| Crystal | Case | Method | Remark | Result |
|---|---|---|---|---|
| amorphous InGaZnO4 generated with a cooling rate of 270 K/ps | O atom (bonded to 2 In and 2 Ga; 2.82 Å from the defect) at interstitial H (charge -1; as a hydroxyl; nearest metals In at 2.6 Å, In at 2.7 Å, Ga at 2.8 Å, In at 2.8 Å and In at 3.0 Å) | LAK on r2SCAN geometries | such values missed their lab check; a learned potential made the glass; metals trap two of the electrons, and in HSE06 such forms are almost never as stable as charge +1; includes a lasting rearrangement of the glass | quadrupole coupling C_Q of ¹⁷O 4.41 MHz |
| amorphous 1:3:2 indium-gallium-zinc oxide | O atom (bonded to 1 In and 3 Zn at 1.95 to 2.12 Å), defect-free quenched configuration #7 | r2SCAN with semicore states | such values missed their lab check; a learned potential made the glass; the sign means little, as η is near 1 | quadrupole coupling C_Q of ¹⁷O 2.13 MHz |
| amorphous 4:1:1 indium-gallium-zinc oxide | O atom (neighbours In at 2.10 Å (which has 5 O), In at 2.17 Å (6 O), In at 2.18 Å (4 O), In at 2.42 Å (6 O); 2.59 Å from the defect) at interstitial H (charge -1; as H on metal; nearest metals In at 1.9 Å, In at 2.0 Å, Ga at 2.8 Å, In at 3.0 Å and In at 3.1 Å) | HSE06 on r2SCAN geometries | such values missed their lab check; a learned potential made the glass; usually not the lowest form at this charge | quadrupole coupling C_Q of ¹⁷O 2.88 MHz; field-gradient asymmetry η 0.60 |
| amorphous 2:1:1 indium-gallium-zinc oxide | O atom (bonded to 3 In and 1 Zn; 3.16 Å from the defect) at an O vacancy (charge 0; the missing O was bonded to 1 Ga and 2 Zn; nearest metals Ga at 1.6 Å, Zn at 1.6 Å, Zn at 2.8 Å, Zn at 3.0 Å and Zn at 3.3 Å) | r2SCAN meta-GGA | such values missed their lab check; a learned potential made the glass | quadrupole coupling C_Q of ¹⁷O 4.04 MHz; field-gradient asymmetry η 0.41 |
| amorphous In-Ga-Zn oxide (In:Ga:Zn = 4:2:3) | O atom (bonded to 4 In at 2.13 to 2.39 Å), defect-free, quenched sample 3 | r2SCAN with semicore states | such values missed their lab check; a learned potential made the glass | quadrupole coupling C_Q of ¹⁷O 3.17 MHz |
| amorphous In-Zn oxide (In:Zn = 1:2) | O atom (bonded to 2 In and 1 Zn; to 3 In and 1 Zn without the defect; 3.18 Å from the defect) at an O vacancy holding one H (charge +1; as H on metal; the missing O was bonded to 3 In and 1 Zn; nearest metals Zn at 2.1 Å, In at 2.1 Å, In at 2.6 Å, In at 3.1 Å and In at 3.2 Å) | r2SCAN meta-GGA | such values missed their lab check; a learned potential made the glass | quadrupole coupling C_Q of ¹⁷O 4.42 MHz; field-gradient asymmetry η 0.06 |
| amorphous 5:1:6 indium-gallium-zinc oxide | O atom (bonded to 1 In and 2 Zn at 1.90 to 2.22 Å), defect-free quenched configuration #4 | LAK on r2SCAN geometries | such values missed their lab check; a learned potential made the glass | quadrupole coupling C_Q of ¹⁷O -3.11 MHz |
| amorphous In-Zn-O with In:Zn = 2:1 | O atom (bonded to 3 In and 1 Zn; 3.23 Å from the defect) at an O vacancy holding two H (charge +2; as one H on metal and a hydroxyl; the missing O was bonded to 4 In; nearest metals In at 2.1 Å, In at 2.2 Å, In at 2.7 Å, In at 3.1 Å and In at 3.5 Å) | r2SCAN meta-GGA | such values missed their lab check; a learned potential made the glass | quadrupole coupling C_Q of ¹⁷O -0.96 MHz; field-gradient asymmetry η 0.48 |